Calculated properties

Task: estimate the r2SCAN+rVV10 result for rhombohedral IrLa2Te in R3m.
Answer: shear modulus G 25.7 GPa, elastic modulus (E) 68.5 GPa, negative ratio of transverse to axial strain 0.33, mass density 8.22 g/cm³, modulus of hydrostatic compression 68.0 GPa and universal anisotropy index A^U 0.13

Q: What does DFT-r2SCAN give for tetragonal Ni4LaCaGe4 in P4/mmm?
A: The shear modulus G is 42.7 GPa, the elastic modulus (E) is 113 GPa, the negative ratio of transverse to axial strain is 0.32, the mass density is 6.93 g/cm³, the modulus of hydrostatic compression is 104 GPa and the universal anisotropy index A^U is 0.27.

Q: What does DFT-r2SCAN give for tetragonal FeSrGe3 in I4mm?
A: The shear modulus G is 37.6 GPa, the elastic modulus (E) is 95.6 GPa, the negative ratio of transverse to axial strain is 0.27, the mass density is 6.02 g/cm³, the modulus of hydrostatic compression is 69.2 GPa and the universal anisotropy index A^U is 0.02.

Task: estimate the DFT-r2SCAN result for La2ZrO5 in Pnma.
Answer: shear modulus G 62.0 GPa, elastic modulus (E) 163 GPa, negative ratio of transverse to axial strain 0.31, mass density 5.95 g/cm³, modulus of hydrostatic compression 142 GPa and universal anisotropy index A^U 0.12

Task: estimate the DFT-r2SCAN result for tetragonal InRhAu2 in P4/mmm.
Answer: shear modulus G 53.9 GPa, elastic modulus (E) 146 GPa, negative ratio of transverse to axial strain 0.35, mass density 14.9 g/cm³, modulus of hydrostatic compression 161 GPa and universal anisotropy index A^U 0.30

Task: estimate the DFT-r2SCAN result for orthorhombic Ga2PtHf in Cmcm.
Answer: shear modulus G 63.1 GPa, elastic modulus (E) 167 GPa, negative ratio of transverse to axial strain 0.33, mass density 12.9 g/cm³, modulus of hydrostatic compression 160 GPa and universal anisotropy index A^U 0.64

Q: What does DFT-r2SCAN give for orthorhombic TaP3 in Imm2?
A: The shear modulus G is 100 GPa, the elastic modulus (E) is 243 GPa, the negative ratio of transverse to axial strain is 0.21, the mass density is 7.11 g/cm³, the modulus of hydrostatic compression is 137 GPa and the universal anisotropy index A^U is 0.76.

Q: What does DFT-r2SCAN give for cubic Cu7YO12 in Im-3?
A: The shear modulus G is 98.4 GPa, the elastic modulus (E) is 255 GPa, the negative ratio of transverse to axial strain is 0.30, the mass density is 6.39 g/cm³, the modulus of hydrostatic compression is 210 GPa and the universal anisotropy index A^U is 0.00.

Task: estimate the DFT-r2SCAN result for monoclinic Pt5B2 in C2/c.
Answer: shear modulus G 34.0 GPa, elastic modulus (E) 97.5 GPa, negative ratio of transverse to axial strain 0.43, mass density 17.6 g/cm³, modulus of hydrostatic compression 237 GPa and universal anisotropy index A^U 1.9

Task: estimate the DFT-r2SCAN result for YNi3ZnB in P6/mmm.
Answer: shear modulus G 72.8 GPa, elastic modulus (E) 189 GPa, negative ratio of transverse to axial strain 0.30, mass density 7.43 g/cm³, modulus of hydrostatic compression 153 GPa and universal anisotropy index A^U 0.15

Q: What does DFT-r2SCAN give for tetragonal Al2AuNb in P4/mmm?
A: The shear modulus G is 75.7 GPa, the elastic modulus (E) is 195 GPa, the negative ratio of transverse to axial strain is 0.29, the mass density is 8.87 g/cm³, the modulus of hydrostatic compression is 155 GPa and the universal anisotropy index A^U is 0.24.

Q: What does DFT-r2SCAN give for hexagonal Ta3CrS6 in P6322?
A: The shear modulus G is 74.0 GPa, the elastic modulus (E) is 175 GPa, the negative ratio of transverse to axial strain is 0.18, the mass density is 7.44 g/cm³, the modulus of hydrostatic compression is 88.5 GPa and the universal anisotropy index A^U is 0.22.